{"compound": "Si0.5Ge0.5(100) with Si–Ge dimers each carrying OH on the Si and H on the Ge, the OH alternating sides along the row", "system": "RuO4 adsorbed, supercell area of 1.22 nm²", "method": "HSE06-D3(BJ)//r2SCAN+rVV10", "remark": "not checked against measurements; a lower, reacted state exists; an electron probably moves on adsorption; one random arrangement of the alloy", "adsorption energy of the intact molecule, negative when bound [eV]": -0.72}
{"compound": "bare Cu(111) surface", "system": "reaction Ru(tmm)(CO)3 → Ru(tmm)(CO)2* + CO* (Ru(tmm)(CO)3 = tricarbonyl(trimethylenemethane)ruthenium) at a full inhibitor layer of benzotriazole (bound by benzotriazole → C6H4N3* + ½ H2; 4.7 per nm²), 1.48 nm² supercell, gas pressure 10 Pa", "method": "transition-state theory on rev-vdW-DF2//r2SCAN+rVV10", "remark": "not checked against measurements; a surface atom is drawn up, over an unknown barrier; from a constrained structure, not a true saddle; with estimated vibrations", "common logarithm of the forward reaction rate coefficient (per second, from the adsorbed state) at 250 °C": -15.5, "log10 of the reaction probability per surface collision at 250 °C": -30.7}
{"compound": "bare Ru(0001) surface", "system": "reaction Hf(NMe2)4 → Hf(NMe2)3* + NMe2* (Hf(NMe2)4 = tetrakis(dimethylamido)hafnium) at a full inhibitor layer of phenol (bound by phenol → C6H5O* + ½ H2; 2.5 per nm²), 1.57 nm² supercell, gas pressure 10 Pa", "method": "transition-state theory on rev-vdW-DF2//r2SCAN+rVV10", "remark": "not checked against measurements; from a constrained structure, not a true saddle; the inhibitors move aside, over an unknown barrier; with estimated vibrations", "common logarithm of the forward reaction rate coefficient (per second, from the adsorbed state) at 250 °C": -8.5}
{"compound": "TiN(100) (clean surface)", "system": "Mo(CO)6 adsorbed on a full inhibitor layer of trimethoxy(phenyl)silane (bound by SiPh(OMe)3 → SiC8H11O2* + CH3O*; 1.1 per nm²), less one molecule per cell,, supercell area of 1.78 nm²", "method": "rev-vdW-DF2//r2SCAN+rVV10", "remark": "not checked against measurements; its electronic state is in doubt", "adsorption energy of the intact molecule, negative when bound [eV]": -1.44}
{"compound": "Ge(100)-p(2×2) (bare surface, buckled dimers)", "system": "reaction Si2H6 → SiH2(SiH3)* + H*, 1.28 nm² supercell, gas pressure 10 Pa", "method": "transition-state theory on HSE06-D3(BJ)//r2SCAN+rVV10", "remark": "r2SCAN+rVV10 missed its lab check on sticking probabilities; a lower path may exist; the product can fall back, so it assumes a further step that takes 1 s; the product may have a lower form", "lg(r_net / s⁻¹) per site, competing pathways excluded, T = 150 °C": 1.8, "lg(r_net / s⁻¹) per site, competing pathways excluded, T = 250 °C": 1.4, "lg(r_net / s⁻¹) per site, competing pathways excluded, T = 350 °C": 0.8, "lg(r_net / s⁻¹) per site, competing pathways excluded, T = 450 °C": -0.8}
{"compound": "amorphous HfO2 with 6.7 OH per nm²", "system": "GeCl4 adsorbed, 1.19 nm² cell, gas at 10 Pa", "method": "transition-state theory on ωB97M-V//r2SCAN+rVV10", "remark": "not checked against measurements; one patch of a glass that a learned potential made", "base-10 logarithm of the equilibrium fractional coverage of the intact adsorbate at 250 °C, without reactions": -2.2}
{"compound": "bare W(110) surface", "system": "reaction [C4H7O]* + Mo(cht)(CO)3 → [C4H7O]Mo(cht)(CO)2* + CO (Mo(cht)(CO)3 = tricarbonyl(cycloheptatriene)molybdenum) at a full inhibitor layer of butanal (bound by butanal → C4H7O* + ½ H2; 4.0 per nm²), 1.48 nm² supercell, gas pressure 10 Pa", "method": "transition-state theory on rev-vdW-DF2//r2SCAN+rVV10", "remark": "not checked against measurements; a spectator ligand has slipped on or left its metal; an unconfirmed saddle; the separated products may be too high; the top may be a constrained point on the way into the layer; with estimated vibrations", "lg(r_net / s⁻¹) per site, competing pathways excluded, T = 150 °C": -26.8, "lg(r_net / s⁻¹) per site, competing pathways excluded, T = 250 °C": -22.6, "lg(r_net / s⁻¹) per site, competing pathways excluded, T = 350 °C": -19.7}
{"compound": "bare noncrystalline Al2O3", "system": "bis(ethylcyclopentadienyl)ruthenium adsorbed on a full inhibitor layer of aniline (bound by aniline → C6H6N* + H*; 2.7 per nm²), less one molecule per cell,, 1.11 nm² supercell, gas pressure 10 Pa", "method": "transition-state theory on ωB97M-V//r2SCAN+rVV10", "remark": "not checked against measurements; crowded by its periodic images; one patch of a glass that a learned potential made; with estimated vibrations", "base-10 logarithm of the equilibrium fractional coverage of the intact adsorbate at 250 °C, without reactions": -0.6}
{"compound": "methylated a-SiO2 slab modeling SiOCH, bearing 2.8 Si-CH3 groups and 1.4 OH groups per nm²", "system": "reaction O-[C3H9Si]* + Cu(hfac)2 → O-Cu(hfac)* + [C3H9Si]hfac (Cu(hfac)2 = bis(hexafluoroacetylacetonato)copper) at a full inhibitor layer of (dimethylamino)trimethylsilane (bound by SiMe3(NMe2) + H* → SiC3H9* + C2H7N; 0.7 per nm²), 1.45 nm² supercell, gas pressure 10 Pa", "method": "transition-state theory on r2SCAN+rVV10", "remark": "not checked against measurements; an unconfirmed saddle; crowded by its periodic images; one patch of a glass that a learned potential made; the slab may have a lower form; with estimated vibrations", "lg(r_net / s⁻¹) per site, competing pathways excluded, T = 150 °C": -14.7, "lg(r_net / s⁻¹) per site, competing pathways excluded, T = 250 °C": -12.4, "lg(r_net / s⁻¹) per site, competing pathways excluded, T = 350 °C": -10.7}
{"compound": "hydroxylated m-ZrO2(-111) with 4.5 bridging OH/nm²", "system": "reaction O-H* + Ru(acac)3 → O-Ru(acac)2* + Hacac (Ru(acac)3 = tris(acetylacetonato)ruthenium), supercell area of 1.33 nm²", "method": "HSE06-D3(BJ)//r2SCAN+rVV10", "remark": "r2SCAN+rVV10 missed its lab check on barriers; crowded by its periodic images", "transition-state level, with the zero of energy at the separated reactants [eV]": -0.74}
{"compound": "disordered RuO2 layer on Ru(0001), with 3.8 OH per nm² (a model of ruthenium's native oxide)", "system": "reaction [C4H9S]* + Ru(EtCp)2 → EtCp* + [C4H9S]Ru(EtCp) (Ru(EtCp)2 = bis(ethylcyclopentadienyl)ruthenium) at a full inhibitor layer of butanethiol (bound by BuSH + OH* → C4H9S* + H2O; 3.8 per nm²), less one molecule per cell,, 1.57 nm² supercell, gas pressure 10 Pa", "method": "transition-state theory on optB88-vdW//r2SCAN+rVV10", "remark": "not checked against measurements; from a constrained structure, not a true saddle; its electronic state is in doubt; one patch of a glass that a learned potential made; the reference layer relaxed to a lower form; with estimated vibrations", "Arrhenius activation energy Ea with the adsorbed state as initial state, T = 250 °C [eV]": 2.77, "common logarithm of the forward reaction rate coefficient (per second, from the adsorbed state) at 250 °C": -13.2, "log10 of the reaction probability per surface collision at 250 °C": -29.8}
{"compound": "clean c-TaN(100), distorted", "system": "reaction HfCl4 → HfCl3* + Cl* at a full inhibitor layer of aniline (bound by aniline → C6H6N* + ½ H2; 3.9 per nm²), less one molecule per cell,, 1.54 nm² supercell, gas pressure 10 Pa", "method": "transition-state theory on optB88-vdW//r2SCAN+rVV10", "remark": "not checked against measurements; its electronic state is in doubt; the ideal slab's distortion is peculiar to this cell; the product can fall back, so it assumes a further step that takes 1 s; with estimated vibrations", "lg(r_net / s⁻¹) per site, competing pathways excluded, T = 150 °C": -0.1, "lg(r_net / s⁻¹) per site, competing pathways excluded, T = 250 °C": -0.1, "lg(r_net / s⁻¹) per site, competing pathways excluded, T = 350 °C": -0.1}
{"compound": "amorphous MoO3 slab with a surface OH density of 4.1 per nm², modeling the native oxide on molybdenum", "system": "reaction O-H* + Ru(EtCp)2 → O-Ru(EtCp)* + EtCpH (Ru(EtCp)2 = bis(ethylcyclopentadienyl)ruthenium) at a full inhibitor layer of 3-hexyne (bound by hexyne + H* → C6H11*; 2.7 per nm²), 1.46 nm² supercell, gas pressure 10 Pa", "method": "transition-state theory on optB88-vdW//r2SCAN+rVV10", "remark": "not checked against measurements; a higher saddle may lie on the way; a lower path may exist; from a constrained structure, not a true saddle; one patch of a glass that a learned potential made; with estimated vibrations", "lg(r_net / s⁻¹) per site, competing pathways excluded, T = 150 °C": -19.6, "lg(r_net / s⁻¹) per site, competing pathways excluded, T = 250 °C": -16.1, "lg(r_net / s⁻¹) per site, competing pathways excluded, T = 350 °C": -13.7}
{"compound": "Mo(110) with a (2×1) array of threefold-coordinated O adatoms at a coverage of 0.5 ML", "system": "reaction MoO2Cl2 → MoO2Cl* + Cl* at a full inhibitor layer of (dimethylamino)trimethylsilane (bound by SiMe3(NMe2) → SiC3H9* + C2H6N*; 1.1 per nm²), supercell area of 1.82 nm²", "method": "optB88-vdW//r2SCAN+rVV10", "remark": "not checked against measurements; the inhibitors move aside, over an unknown barrier", "reaction energy from the separated reactants to the adsorbed products [eV]": -2.26}
{"compound": "β-Si3N4(0001) with 6.0 OH and 6.0 NH per nm², carrying the product of O-H* + Ru(cymene)(chd) → O-Ru(cymene)(chd·H)*", "system": "reaction Ru(cymene)(chd·H)* + H2 → RuH(cymene)* + chd·H2, 1.50 nm² supercell, gas pressure 10 Pa", "method": "transition-state theory on optB88-vdW//r2SCAN+rVV10", "remark": "not checked against measurements; a lower path may exist; the saddle may be that of another motion; the slab has a lower form", "lg(r_net / s⁻¹) per site, competing pathways excluded, T = 150 °C": -2.0, "lg(r_net / s⁻¹) per site, competing pathways excluded, T = 250 °C": -0.7, "lg(r_net / s⁻¹) per site, competing pathways excluded, T = 350 °C": 0.2, "lg(r_net / s⁻¹) per site, competing pathways excluded, T = 450 °C": 0.9}
{"compound": "a-Ta2O5 slab with 4.7 surface OH per nm²", "system": "reaction Mo(MeCp)(CO)2(NO) → Mo(CO)2(NO)* + MeCp* (Mo(MeCp)(CO)2(NO) = dicarbonyl(methylcyclopentadienyl)(nitrosyl)molybdenum), supercell area of 1.27 nm²", "method": "optB88-vdW//r2SCAN+rVV10", "remark": "not checked against measurements; one patch of a glass that a learned potential made; the slab has a lower form", "ΔEr for forming the adsorbed products from the non-interacting reactants, with the surface annealed [eV]": -0.47}
{"compound": "native oxide of Co metal (wurtzite CoO(0001) model, 5.7 bridging OH groups per nm²)", "system": "(cyclopentadienyl)tris(dimethylamido)hafnium adsorbed, 1.40 nm² supercell, gas pressure 10 Pa", "method": "transition-state theory on r2SCAN+rVV10", "remark": "not checked against measurements; includes a rearrangement of the surface", "base-10 logarithm of the equilibrium fractional coverage of the intact adsorbate at 250 °C, without reactions": -2.3}